Calculated properties

## thermal Ni(CH2CHCH2)Cp/CH3CH2I/H2 ALD of Ni on Ni(111), doses: 10 Pa for 2 s then 100 Pa for 10 s then 100 Pa for 10 s, with 5 s purges
a mean-field microkinetic model on rev-vdW-DF2 (worse than guessing on published processes) results
remark: this model missed its lab check; the model has no sink for the precursor's carbon, so any that stays limits growth; no growth of Ni, with solid C favoured; that may be false, as this functional puts deposition too far uphill
net GPC (Ni, 100 °C): 0.090 atoms/nm²